Calculated properties

## amorphous gallium zinc oxide with an atomic Ga:Zn ratio of 1:5, Zn atom (bonded to 4 O; 2.83 Å from the defect) at interstitial H (charge -1; as a hydroxyl; nearest metals Zn at 2.4 Å, Zn at 2.5 Å, Zn at 2.6 Å, Zn at 2.6 Å and Zn at 2.8 Å)
r²SCAN results
remark: such values missed their lab check; a learned potential made the glass; it may ionize in a larger cell; metals trap two of the electrons, and in HSE06 such forms are almost never as stable as charge +1; includes a lasting rearrangement of the glass
quadrupole coupling C_Q of ⁶⁷Zn: -27.0 MHz
field-gradient asymmetry η: 0.44

## amorphous indium zinc oxide with an atomic In:Zn ratio of 1:3, Zn atom (bonded to 4 O at 1.89 to 2.10 Å), quenched, defect-free, sample ID 6
r²SCAN results
remark: such values missed their lab check; a learned potential made the glass
quadrupole coupling C_Q of ⁶⁷Zn: -27.6 MHz
field-gradient asymmetry η: 0.86

## amorphous indium zinc oxide with an atomic In:Zn ratio of 1:2, Zn atom (bonded to 4 O; 2.97 Å from the defect) at interstitial H (charge -1; as a hydroxyl; nearest metals Zn at 2.3 Å, Zn at 2.4 Å, In at 2.8 Å, Zn at 3.0 Å and In at 3.0 Å)
r²SCAN results
remark: such values missed their lab check; a learned potential made the glass; it may ionize in a larger cell; metals trap two of the electrons, and in HSE06 such forms are almost never as stable as charge +1
quadrupole coupling C_Q of ⁶⁷Zn: 27.8 MHz
field-gradient asymmetry η: 0.06

## amorphous gallium zinc oxide with an atomic Ga:Zn ratio of 1:1, Zn atom (bonded to 4 O; 3.71 Å from the defect) at an O vacancy (charge +2; the missing O was bonded to 2 Ga and 1 Zn; nearest metals Ga at 3.0 Å, Zn at 3.0 Å, Ga at 3.0 Å, Ga at 3.0 Å and Ga at 3.7 Å)
HSE06 on r²SCAN geometries results
remark: such values missed their lab check; a learned potential made the glass; includes a lasting rearrangement of the glass
quadrupole coupling C_Q of ⁶⁷Zn: 17.9 MHz